Simulation summary

p(2×2)-reconstructed clean Ge(100) with buckled dimers, one impact of a neutral 15 eV Ar atom, incident along the normal, aimed at a point 0.1 Å from the middle of the widest gap between the top atoms, on a line that passes 1.88 Å from Ge 1.6 Å below the top and 0.26 Å from Ge 3.0 Å below the top, slab at 0 K, depths below the host's highest atom, negative above it by r2SCAN molecular dynamics (remark: one trajectory, not a mean) -> kinetic energy of the substrate at t = 49.8 fs 2.68 eV, kinetic energy of the substrate at t = 67.3 fs 6.64 eV, kinetic energy of the substrate at t = 106.3 fs 6.00 eV, kinetic energy of the substrate at t = 124.3 fs 4.85 eV, kinetic energy of the substrate at t = 142.3 fs 3.51 eV, kinetic energy of the substrate at t = 178.3 fs 1.61 eV
fluorinated (-111) surface of monoclinic HfO2, carrying 18.3 F per nm², after 4.6 exchanges per nm², each of an O for 2 F, one impact of a neutral 25 eV Ar atom, incident along the normal, on a line that passes 0.85 Å from F 2.1 Å below the top and 1.61 Å from Hf 2.9 Å below the top, slab at 0 K, depths below the host's highest atom, negative above it by r2SCAN molecular dynamics (remark: the total energy wasn't well conserved; one trajectory, not a mean) -> kinetic energy of the substrate at t = 1.2 fs 0.00 eV, kinetic energy of the substrate at t = 7.1 fs 0.00 eV, kinetic energy of the substrate at t = 13 fs 0.00 eV, kinetic energy of the substrate at t = 18.9 fs 0.00 eV, kinetic energy of the substrate at t = 24.8 fs 0.04 eV, kinetic energy of the substrate at t = 30.9 fs 0.84 eV